{"compound": "Rb-Au-Cd compound RbAu3Cd5", "space_group": "Cmcm, orthorhombic", "system": "(130)-oriented surface", "method": "r²SCAN", "surface energy per unit area [J m-2]": 0.5}